compound & space group & theory & formation energy [eV/atom] \\
\hline
SnZnO2 & P4/mmm & MACE-MPA-0 (machine-learned potential) & -0.9 \\